Relaxed structures from a DFT study of interstitial Cu at the As core of the 30° Shockley partial in AlAs (F-43m)

They can include metastable forms and reference structures, such as a clean host or a free molecule. Learned potentials proposed many of the starting structures, and made any amorphous part.

The defect in the dipole's cell (Al288As288Cu, net moment 1 μB), relaxed in r2SCAN:
577
Lattice="21.4726 -19.6914 0.9582 20.3661 19.6914 -0.876 0 0 16.0645" pbc="T T T"
As 12.511 9.42 -0.379
Al 14.849 10.231 -0.255
Al 28.77 10.233 -0.309
As 17.218 6.144 -0.207
As 24.188 6.133 -0.176
Al 26.501 6.947 -0.23
Al 19.544 6.955 -0.173
As 19.514 9.411 -0.186
As 26.466 9.403 -0.232
Al 21.836 10.226 -0.18
As 14.875 12.693 -0.228
Al 17.208 13.51 -0.151
Al 24.15 13.501 -0.171
Al 17.291 3.692 -0.136
Al 24.264 3.678 -0.12
As 21.835 12.684 -0.143
As 17.27 15.969 -0.061
As 24.169 15.959 -0.092
Al 22.09 0.404 0.027
Al 19.601 16.805 -0.036
As 12.988 -0.466 0.102
Al 15.26 0.441 0.059
As 17.609 -3.697 0.21
Al 26.911 -2.861 0.222
Al 13.001 -2.956 0.308
As 29.341 -6.949 0.381
As 31.692 -3.596 0.369
Al 10.743 -6.321 0.472
Al 31.671 -6.08 0.472
As 10.767 -3.908 0.473
As 8.4 -7.016 0.599
Al 6.102 -2.899 0.725
Al 34.047 -2.819 0.828
As 6.147 -0.427 0.883
Al 3.904 0.444 0.972
As 41.259 -0.423 1.073
Al 38.965 0.411 1.134
As 34.211 -0.376 1.227
As 4.232 2.889 1.213
Al 6.594 3.685 1.284
As 6.651 6.148 1.376
Al 34.545 3.746 1.479
As 34.586 6.196 1.516
Al 8.995 6.941 1.549
As 11.442 2.827 1.649
As 32.236 3.02 1.636
Al 11.345 10.269 1.607
As 13.707 6.143 1.705
Al 29.955 7.005 1.659
As 29.939 9.451 1.68
As 9.595 -0.624 1.762
Al 13.766 3.686 1.785
Al 27.726 3.682 1.828
As 20.711 6.137 1.842
As 27.663 6.143 1.771
Al 16.04 6.959 1.789
Al 23.029 6.952 1.833
As 16.023 9.417 1.765
As 22.995 9.408 1.824
Al 18.352 10.231 1.821
Al 25.31 10.221 1.785
As 25.301 12.677 1.819
As 30.08 -0.429 1.919
As 18.465 2.866 1.889
As 25.422 2.86 1.893
Al 20.784 3.682 1.902
As 18.365 12.69 1.858
Al 20.688 13.511 1.876
Al 23.054 16.806 1.943
As 23.261 -0.421 2.041
Al 18.628 0.417 2.049
Al 25.567 0.404 2.004
As 20.736 15.97 1.963
As 16.333 -0.422 2.092
Al 11.766 0.421 2.053
As 18.754 -16.816 2.211
Al 21.068 -15.985 2.174
As 21.141 -13.524 2.249
As 21.086 -3.692 2.183
Al 16.45 -2.878 2.214
Al 23.404 -2.875 2.183
Al 16.527 -12.693 2.309
Al 23.463 -12.705 2.258
As 16.533 -10.236 2.334
As 23.49 -10.243 2.284
Al 18.847 -9.425 2.287
Al 25.818 -9.429 2.327
As 18.826 -6.966 2.271
As 25.812 -6.968 2.296
Al 14.183 -6.182 2.35
Al 21.143 -6.15 2.251
As 14.159 -3.722 2.309
As 28.098 -3.688 2.271
Al 30.422 -2.83 2.306
Al 32.212 0.668 2.303
Al 28.141 -6.146 2.365
Al 9.568 -3.026 2.411
As 30.494 -10.273 2.464
Al 11.898 -9.469 2.463
As 11.889 -7.025 2.491
As 32.839 -6.944 2.512
Al 7.243 -6.202 2.622
Al 35.184 -6.157 2.728
As 7.253 -3.752 2.683
As 35.239 -3.697 2.817
Al 7.493 0.408 2.777
Al 37.593 -2.886 2.914
As 2.818 -0.421 2.978
Al 0.534 0.421 3.035
As 37.814 -0.431 3.121
Al 35.514 0.371 3.219
As 7.822 2.824 3.274
As 35.663 2.854 3.448
Al 33.432 6.994 3.545
Al 10.19 3.601 3.602
As 10.181 6.084 3.581
As 12.514 9.422 3.637
Al 31.144 3.824 3.677
As 31.102 6.257 3.665
Al 12.51 6.947 3.691
Al 28.779 10.248 3.703
As 14.955 2.865 3.826
As 28.888 2.86 3.826
As 17.217 6.141 3.81
As 24.193 6.138 3.839
Al 19.543 6.955 3.844
Al 26.504 6.96 3.783
As 19.518 9.412 3.83
As 26.472 9.416 3.783
Al 14.849 10.238 3.762
Al 21.84 10.231 3.836
As 14.869 12.702 3.791
Al 24.165 13.513 3.844
As 21.95 2.86 3.919
Al 17.283 3.685 3.88
Al 24.259 3.68 3.894
As 21.848 12.69 3.872
Al 17.204 13.513 3.869
As 24.215 15.975 3.918
As 26.69 -0.421 4.046
Al 22.097 0.406 4.035
Al 28.995 0.382 3.964
As 17.259 15.972 3.965
Al 19.59 16.805 3.985
As 12.812 -0.434 4.117
As 19.797 -0.417 4.055
Al 15.118 0.417 4.059
As 22.217 -16.809 4.175
Al 17.598 -15.996 4.234
Al 24.549 -15.98 4.186
As 17.611 -3.696 4.22
As 24.577 -3.696 4.214
Al 19.917 -2.872 4.181
Al 26.9 -2.868 4.247
As 17.668 -13.53 4.303
As 24.625 -13.52 4.268
Al 19.982 -12.707 4.266
Al 26.959 -12.708 4.334
As 20.002 -10.244 4.293
As 26.995 -10.241 4.347
Al 22.322 -9.427 4.289
As 15.356 -6.977 4.344
As 22.308 -6.967 4.268
Al 17.663 -6.154 4.28
Al 24.633 -6.153 4.291
Al 12.959 -2.893 4.29
As 13.069 -10.254 4.448
Al 15.374 -9.432 4.354
Al 29.33 -9.422 4.449
As 29.345 -6.945 4.397
As 31.706 -3.588 4.381
Al 10.701 -6.171 4.482
Al 31.675 -6.076 4.486
As 10.666 -3.7 4.483
As 8.398 -6.993 4.615
Al 6.168 -2.885 4.737
Al 34.084 -2.85 4.831
As 6.385 -0.421 4.832
Al 4.066 0.417 4.945
Al 32.282 0.667 4.892
As 41.212 -0.422 5.104
Al 38.916 0.412 5.171
As 4.261 2.874 5.217
As 34.419 -0.444 5.263
Al 6.615 3.67 5.283
As 6.662 6.138 5.378
Al 34.568 3.752 5.479
As 34.594 6.2 5.532
Al 9.002 6.938 5.558
Al 11.346 10.27 5.622
As 11.414 2.814 5.678
As 32.279 2.998 5.656
As 13.702 6.134 5.723
Al 29.95 7.019 5.689
As 29.936 9.463 5.7
Al 13.743 3.671 5.801
Al 27.716 3.688 5.817
As 27.659 6.148 5.784
Al 16.035 6.955 5.803
Al 23.03 6.951 5.847
As 16.023 9.415 5.779
As 22.995 9.407 5.84
Al 18.352 10.23 5.835
Al 25.31 10.222 5.802
As 25.3 12.676 5.839
As 18.465 2.865 5.903
As 25.413 2.86 5.906
Al 20.782 3.681 5.917
As 20.712 6.136 5.857
As 18.37 12.689 5.87
Al 20.693 13.513 5.888
Al 23.071 16.812 5.946
As 30.276 -0.364 5.962
Al 18.62 0.412 6.037
Al 25.531 0.404 6.034
As 20.75 15.972 5.97
As 16.323 -0.416 6.057
As 23.233 -0.423 6.065
Al 11.636 0.39 6.127
As 18.743 -16.816 6.228
Al 21.062 -15.986 6.192
As 21.078 -3.692 6.203
Al 16.43 -2.872 6.209
Al 23.395 -2.876 6.202
As 21.138 -13.524 6.266
Al 16.533 -12.689 6.326
Al 23.462 -12.7 6.275
As 23.492 -10.239 6.299
Al 18.846 -9.422 6.306
Al 25.822 -9.423 6.344
As 18.822 -6.963 6.291
As 25.821 -6.96 6.312
Al 14.178 -6.166 6.348
Al 21.139 -6.149 6.27
As 14.134 -3.708 6.287
As 28.124 -3.667 6.283
Al 30.453 -2.794 6.319
As 16.534 -10.233 6.355
Al 28.152 -6.132 6.381
As 30.497 -10.275 6.478
Al 11.892 -9.45 6.455
As 11.879 -7.003 6.455
As 32.837 -6.943 6.529
Al 7.24 -6.197 6.647
Al 9.547 -2.963 6.579
As 7.245 -3.754 6.727
Al 35.18 -6.156 6.755
As 35.227 -3.695 6.859
Al 37.579 -2.878 6.941
As 9.591 -0.582 6.942
As 2.871 -0.413 6.934
Al 7.426 0.42 6.947
Al 0.574 0.419 7.013
As 37.765 -0.42 7.178
Al 35.465 0.433 7.306
As 7.783 2.853 7.308
As 35.663 2.892 7.475
Al 10.159 3.609 7.609
As 10.174 6.091 7.599
Al 33.427 7 7.556
Al 31.121 3.76 7.667
As 31.111 6.211 7.669
Al 12.505 6.948 7.704
As 12.514 9.423 7.653
Al 28.769 10.246 7.721
As 14.962 2.863 7.838
As 28.854 2.884 7.83
As 17.218 6.145 7.825
Al 26.5 6.95 7.802
As 19.517 9.413 7.846
As 26.467 9.407 7.8
Al 14.851 10.233 7.777
As 14.878 12.695 7.805
Al 29.03 0.435 7.913
As 21.947 2.857 7.937
Al 17.281 3.691 7.888
Al 24.259 3.678 7.912
As 24.188 6.134 7.857
Al 19.543 6.956 7.858
Al 21.838 10.23 7.852
As 21.841 12.688 7.889
Al 17.211 13.512 7.881
Al 24.156 13.511 7.86
As 24.19 15.969 7.939
As 26.728 -0.412 8.031
As 17.276 15.97 7.971
Al 19.609 16.806 7.995
As 12.942 -0.445 8.094
As 19.759 -0.415 8.075
Al 15.195 0.416 8.061
Al 22.069 0.403 8.058
As 22.228 -16.81 8.182
Al 24.56 -15.986 8.189
As 17.588 -3.689 8.228
As 24.586 -3.691 8.225
Al 19.9 -2.871 8.195
Al 17.606 -15.99 8.257
As 17.672 -13.526 8.32
As 24.63 -13.524 8.275
Al 19.985 -12.705 8.283
Al 26.967 -12.718 8.34
As 20.006 -10.243 8.308
Al 22.326 -9.426 8.305
As 22.313 -6.965 8.281
Al 17.649 -6.149 8.294
Al 24.637 -6.149 8.304
Al 12.972 -2.904 8.297
Al 26.91 -2.861 8.254
As 26.997 -10.249 8.359
Al 15.363 -9.426 8.367
As 15.338 -6.967 8.355
As 29.342 -6.951 8.413
As 31.693 -3.597 8.402
As 13.05 -10.236 8.458
Al 29.33 -9.427 8.463
Al 10.733 -6.261 8.5
Al 31.671 -6.081 8.505
As 10.734 -3.847 8.51
As 8.401 -7.004 8.631
Al 6.128 -2.873 8.757
Al 34.047 -2.82 8.86
As 6.213 -0.406 8.915
Al 3.956 0.432 8.992
As 41.274 -0.422 9.102
Al 38.976 0.41 9.165
As 4.237 2.885 9.242
As 34.21 -0.376 9.26
Al 6.596 3.683 9.307
As 6.654 6.148 9.405
Al 34.545 3.746 9.51
As 34.586 6.196 9.545
Al 8.998 6.936 9.578
Al 11.346 10.269 9.638
As 11.424 2.841 9.681
As 32.237 3.02 9.667
As 13.704 6.141 9.737
Al 29.955 7.008 9.69
As 29.937 9.454 9.709
Al 13.75 3.682 9.803
As 27.663 6.144 9.803
Al 16.036 6.957 9.818
As 16.023 9.416 9.798
Al 25.307 10.221 9.816
As 30.08 -0.43 9.95
As 18.456 2.864 9.918
As 25.421 2.859 9.924
Al 20.777 3.679 9.932
Al 27.726 3.683 9.86
As 20.707 6.134 9.874
Al 23.026 6.95 9.864
As 22.993 9.406 9.856
Al 18.351 10.231 9.852
As 18.367 12.691 9.89
As 25.298 12.675 9.852
Al 20.69 13.512 9.907
Al 11.673 0.415 9.984
Al 25.566 0.403 10.033
As 20.743 15.972 9.995
Al 23.065 16.809 9.97
As 9.531 -0.6 10.08
As 16.296 -0.419 10.117
As 23.26 -0.422 10.064
Al 18.6 0.414 10.073
As 18.759 -16.818 10.242
Al 21.074 -15.988 10.204
As 21.082 -3.692 10.208
Al 16.429 -2.874 10.232
Al 23.401 -2.876 10.213
As 21.144 -13.526 10.28
Al 16.527 -12.693 10.34
Al 23.467 -12.707 10.288
As 23.492 -10.246 10.314
Al 18.846 -9.423 10.318
As 18.824 -6.964 10.297
As 25.813 -6.97 10.327
Al 21.142 -6.15 10.28
As 14.132 -3.706 10.314
As 28.099 -3.689 10.302
Al 30.422 -2.831 10.338
Al 32.212 0.668 10.335
As 16.533 -10.236 10.361
Al 25.82 -9.431 10.357
Al 14.17 -6.167 10.368
Al 28.142 -6.147 10.397
As 30.496 -10.276 10.497
Al 11.892 -9.452 10.491
As 11.875 -7.004 10.519
As 32.84 -6.944 10.544
Al 9.549 -2.971 10.485
Al 7.237 -6.199 10.653
As 7.248 -3.755 10.724
Al 35.184 -6.157 10.76
As 35.24 -3.697 10.849
Al 37.595 -2.886 10.945
Al 7.5 0.411 10.898
As 2.847 -0.418 11.004
Al 0.555 0.418 11.064
As 37.817 -0.431 11.15
Al 35.516 0.371 11.249
As 7.792 2.843 11.32
As 35.665 2.854 11.478
Al 10.16 3.593 11.626
As 10.177 6.078 11.619
Al 33.432 6.993 11.572
Al 31.144 3.823 11.708
As 31.102 6.257 11.695
Al 12.504 6.943 11.721
As 12.512 9.418 11.671
Al 28.777 10.24 11.734
As 17.21 6.133 11.842
Al 26.503 6.957 11.815
As 26.469 9.412 11.814
Al 14.847 10.236 11.794
As 14.869 12.7 11.823
As 14.936 2.862 11.861
As 21.95 2.859 11.949
As 28.888 2.859 11.856
Al 17.273 3.677 11.905
Al 24.26 3.679 11.925
As 24.192 6.136 11.87
Al 19.538 6.95 11.875
As 19.514 9.408 11.862
Al 21.837 10.227 11.868
As 21.844 12.687 11.905
Al 17.203 13.512 11.9
Al 24.161 13.51 11.875
Al 28.995 0.382 11.995
As 17.259 15.971 11.996
As 24.207 15.973 11.956
Al 19.59 16.805 12.014
As 19.803 -0.423 12.065
As 26.691 -0.421 12.075
Al 15.087 0.422 12.078
Al 22.106 0.406 12.059
As 22.221 -16.81 12.206
Al 24.552 -15.983 12.213
As 17.609 -3.696 12.233
As 24.578 -3.697 12.242
Al 19.921 -2.88 12.208
As 12.699 -0.437 12.169
Al 17.6 -15.997 12.264
As 17.669 -13.531 12.333
As 24.627 -13.521 12.299
Al 19.984 -12.709 12.295
As 20.003 -10.246 12.322
Al 22.324 -9.429 12.319
As 22.309 -6.968 12.296
Al 17.669 -6.157 12.308
Al 24.634 -6.155 12.321
Al 12.92 -2.927 12.292
Al 26.901 -2.868 12.277
Al 26.96 -12.707 12.361
As 26.996 -10.241 12.378
Al 15.375 -9.438 12.38
As 15.359 -6.977 12.355
As 29.345 -6.946 12.429
As 31.706 -3.588 12.413
As 13.068 -10.255 12.47
Al 29.331 -9.423 12.48
Al 10.691 -6.181 12.525
Al 31.676 -6.077 12.518
As 8.391 -7.002 12.646
As 10.638 -3.712 12.556
Al 6.16 -2.896 12.768
Al 34.084 -2.85 12.862
As 6.36 -0.43 12.914
Al 32.281 0.667 12.923
Al 4.05 0.419 13.004
As 41.214 -0.422 13.128
Al 38.918 0.412 13.199
As 34.419 -0.443 13.293
As 4.252 2.878 13.256
Al 6.6 3.689 13.315
As 6.656 6.152 13.417
Al 34.568 3.75 13.509
As 34.594 6.199 13.561
Al 8.999 6.94 13.59
As 11.387 2.794 13.725
As 32.279 2.998 13.687
Al 29.95 7.013 13.721
As 29.936 9.457 13.732
Al 11.345 10.27 13.654
Al 13.728 3.659 13.837
Al 27.717 3.686 13.849
As 13.691 6.122 13.757
As 27.659 6.146 13.816
Al 16.028 6.946 13.835
As 16.017 9.407 13.811
Al 25.307 10.215 13.834
As 18.467 2.874 13.934
As 25.414 2.86 13.937
Al 20.792 3.685 13.948
As 20.711 6.138 13.889
Al 23.03 6.949 13.879
As 22.992 9.404 13.872
Al 18.348 10.225 13.867
As 18.365 12.684 13.902
As 25.293 12.669 13.872
Al 20.688 13.509 13.92
Cu 14.105 -1.243 14.009
As 30.276 -0.363 13.994
As 20.74 15.969 14.003
Al 23.057 16.809 13.978
As 16.398 -0.394 14.096
As 23.237 -0.425 14.093
Al 18.719 0.441 14.065
Al 25.535 0.403 14.064
Al 21.062 -15.986 14.222
As 21.083 -3.695 14.23
Al 16.485 -2.895 14.249
Al 23.4 -2.878 14.232
As 18.743 -16.816 14.26
As 21.139 -13.524 14.297
Al 23.462 -12.7 14.305
As 23.492 -10.239 14.331
Al 18.849 -9.426 14.335
As 18.827 -6.966 14.318
As 25.821 -6.96 14.344
Al 21.144 -6.154 14.299
As 14.153 -3.739 14.327
As 28.124 -3.667 14.315
Al 11.595 0.392 14.266
Al 16.533 -12.692 14.355
As 16.535 -10.234 14.382
Al 25.822 -9.423 14.375
Al 14.19 -6.239 14.372
Al 28.152 -6.131 14.412
Al 30.453 -2.794 14.35
As 30.495 -10.274 14.512
Al 11.898 -9.475 14.485
As 11.883 -7.027 14.483
As 32.836 -6.943 14.561
Al 7.235 -6.22 14.678
Al 9.53 -3.025 14.665
Al 35.179 -6.156 14.786
As 7.225 -3.774 14.765
As 35.226 -3.695 14.89
Al 37.577 -2.878 14.972
As 2.844 -0.415 14.977
Al 0.553 0.421 15.048
Al 7.341 0.439 15.016
As 37.764 -0.42 15.206
As 9.52 -0.618 15.284
Al 35.464 0.433 15.337
As 7.771 2.86 15.343
As 35.662 2.892 15.507
As 10.169 6.091 15.636
Al 33.43 6.991 15.588
Al 10.153 3.613 15.658
Al 31.122 3.758 15.7
As 31.112 6.209 15.702
Al 12.503 6.946 15.739
Al 29.03 0.434 15.946
As 14.965 2.868 15.87
As 28.854 2.884 15.863
As 21.951 2.858 15.969
As 19.782 -0.419 16.114
As 26.728 -0.412 16.064
As 22.221 -16.809 16.217
Al 24.552 -15.981 16.224
Al 19.92 -2.877 16.228
Al 17.605 -15.989 16.288
As 24.625 -13.52 16.31
Al 19.985 -12.705 16.314
As 20.006 -10.243 16.34
Al 22.326 -9.426 16.337
As 22.313 -6.965 16.314
Al 17.664 -6.159 16.326
Al 24.638 -6.149 16.337
As 24.586 -3.69 16.258
As 17.67 -13.525 16.352
Al 26.961 -12.713 16.378
As 26.994 -10.245 16.395
Al 15.368 -9.437 16.4
As 15.349 -6.972 16.393
As 13.056 -10.246 16.491
Al 29.329 -9.425 16.496
